First-principles data

formula & space group & system & method & remark & result \\
\hline
hexagonal Ta$_2$Ba$_4$O$_9$ & P6$_3$/m & - & r²SCAN+D3(BJ) & doubtful: it includes the strain energy of another functional's geometry & formation energy from the elements -3.27 eV per atom \\
In$_8$Te$_3$Se$_3$S$_2$ & - & two-dimensional crystal & PBEsol & - & ionization energy 5.76 eV \\